First-principles data

the cadmium zinc selenide Cd3ZnSe4 [I-42m, #121] was studied in optPBE-vdW, where its heat of formation equals -0.6 eV per atom.
Within r2SCAN meta-GGA, TiTaAgAl [Pmmm] is found to have a heat of formation of -0.1 eV per atom.
the Sr-Mg-La compound SrMgLa2 [Fm-3m, #225] was studied in r2SCAN meta-GGA, where its heat of formation equals 0.1 eV per atom.
ZrTeH2 [R3m, #160] was studied in r2SCAN meta-GGA, where its heat of formation equals -0.7 eV per atom.
Within HSE06 hybrid DFT, Nb2AsP [R3m, #160] (remark: doubtful: it includes the strain energy of another functional's geometry) is found to have a heat of formation of -0.8 eV per atom.
Within DFT (PBEsol), In4BiSb2Se [I-42m, #121] is found to have a heat of formation of -0.1 eV per atom.
Within GAM, ZrRh3B [Pm-3m] is found to have a heat of formation of -0.7 eV per atom.
Within DFT-LDA, AgCuIn2SeSTe2 [P1] (remark: doubtful: it includes the strain energy of another functional's geometry) is found to have a heat of formation of -0.3 eV per atom.
Within MS-B86bl, TiGe [Cmcm] is found to have a heat of formation of -0.6 eV per atom.
Ta3Nb2W [Cmmm] was studied in DFT (PBEsol), where its heat of formation equals 0.0 eV per atom.
Within RPA@r2SCAN, InGaF6 [R-3] is found to have a heat of formation of -2.8 eV per atom.
Within r2SCAN meta-GGA, BaAlGaSiSe6 [P1] is found to have a heat of formation of -1.1 eV per atom.
Ti3AuN [Pm-3m] was studied in PET-OMat-S (machine-learned potential), where its heat of formation equals -1.1 eV per atom.
the Ta-Nb-W compound TaNbW6 [Cmmm, #65] was studied in r2SCAN-L (remark: doubtful: it includes the strain energy of another functional's geometry), where its heat of formation equals -0.1 eV per atom.
Within OFR2, the Hf-Rh-Al compound Hf2RhAl3 [R-3m, #166] is found to have a heat of formation of -0.7 eV per atom.
Within DFT (PBEsol), Al5NP4 [I-4, #82] is found to have a heat of formation of -0.7 eV per atom.
Within DFT-LDA, the cadmium zinc tin selenide CdZnSnSe4 [I-4, #82] (remark: doubtful: it includes the strain energy of another functional's geometry) is found to have a heat of formation of -0.4 eV per atom.
the Ti-Mo-Ru compound Ti3MoRu4 [P4/mmm, #123] was studied in HSE06 hybrid DFT (remark: doubtful: it includes the strain energy of another functional's geometry), where its heat of formation equals -0.7 eV per atom.
the Co-Ni compound CoNi3 [I4/mmm, #139] was studied in RPA@PBEsol (remark: doubtful: it includes the strain energy of another functional's geometry), where its heat of formation equals 0.0 eV per atom.
Within HSE06 hybrid DFT, RbBaSb [F-43m] (remark: doubtful: it includes the strain energy of another functional's geometry) is found to have a heat of formation of -0.8 eV per atom.
the Li-Ti-Pt-Al compound LiTiPtAl [F-43m, #216] was studied in DFT-LDA, where its heat of formation equals -0.9 eV per atom.
ZnBiAsSe [R3m] was studied in PET-OMat-S (machine-learned potential), where its heat of formation equals -0.3 eV per atom.
the copper tin bismuth telluride CuSnBiTe [R3m, #160] was studied in LAK (remark: doubtful: it includes the strain energy of another functional's geometry), where its heat of formation equals 0.0 eV per atom.
Within DFT (PBEsol), the cesium strontium cadmium chloride Cs2SrCdCl6 [Fm-3m, #225] is found to have a heat of formation of -1.9 eV per atom.